Calculated properties

We ran DFT (r2SCAN) on the Σ11 (110) twist grain boundary in bcc Ta and found that its maximum interstitial hole radius (hole center to nearest nucleus) is 2.10 Å. When the (413) twin boundary in β-Sn is calculated with DFT (r2SCAN) (remark: r2SCAN puts another bulk phase lower; a lower structure may exist; may depend on the cell's size), the maximum interstitial hole radius (hole center to nearest nucleus) is 2.69 Å. We ran DFT (r2SCAN) on the Σ55 (756)[11-2] symmetric tilt grain boundary in fcc Ir and found that its maximum interstitial hole radius (hole center to nearest nucleus) is 2.22 Å. When the Σ9 (114)[1-10] symmetric tilt grain boundary in diamond-cubic C is calculated with DFT (r2SCAN) (remark: a lower structure may exist), the maximum interstitial hole radius (hole center to nearest nucleus) is 1.92 Å.